Calculated properties

Tl<sub>2</sub>PuBr<sub>2</sub>Cl<sub>4</sub> (space group C2/m) was studied in r2SCAN+rVV10, where its electron mass (along a) equals 5.8 m_e and its electron mass (along b) equals 19 m_e.